Crystal	Space group	Functional	Result
LaTiN2F	Imm2	r2SCANh	atomic volume 13 A^3/atom
Rh2Pt7B	R3m	r²SCAN	mass per unit volume 18.55 g/cm³; crystal binding energy relative to isolated atoms 5.78 eV atom⁻¹; DOS at E_F 1.47 per eV per atom